Simulation summary

According to r²SCAN+rVV10, the reaction HfCpCl3 → C5H4Cl3Hf* + H* (by C-H scission; HfCpCl3 = trichloro(cyclopentadienyl)hafnium) at a full inhibitor layer of aniline (bound by aniline → C6H6N* + ½ H2; 2.7 per nm²) on bare W(110) (1.48 nm² cell) has a reacting C-H distance at the transition state of 1.68 Å, a reacting H-W distance at the transition state of 2.00 Å and a reacting C-W distance at the transition state of 3.60 Å.

At the r²SCAN+rVV10 level, the reaction Hf(NMe2)4 → C8H23HfN4* + H* (by C-H scission; Hf(NMe2)4 = tetrakis(dimethylamido)hafnium) at a full inhibitor layer of 1,2-ethanedithiol (bound by ethanedithiol → C2H5S2* + ½ H2; 3.2 per nm²), less one molecule per cell, on clean (0001) facet of Ru (1.57 nm² periodic slab model) shows a reacting C-H distance at the transition state of 1.52 Å, a reacting H-Ru distance at the transition state of 1.65 Å and a reacting C-Ru distance at the transition state of 2.30 Å.

At the r²SCAN+rVV10 level, the reaction Ru(EtCp)2 → C14H17Ru* + H* (by C-H scission; Ru(EtCp)2 = bis(ethylcyclopentadienyl)ruthenium) at a full inhibitor layer of butyltrihydroxysilane (bound by Si(nBu)(OH)3 → SiC4H11O3* + ½ H2; 5.4 per nm²), less one molecule per cell, on clean (111) facet of Cu (1.48 nm² periodic slab model) (remark: an unconfirmed saddle; the inhibitors move aside, over an unknown barrier; the reference layer relaxed to a lower form) shows a reacting C-H distance at the transition state of 1.92 Å, a reacting H-Cu distance at the transition state of 1.63 Å and a reacting C-Cu distance at the transition state of 2.18 Å.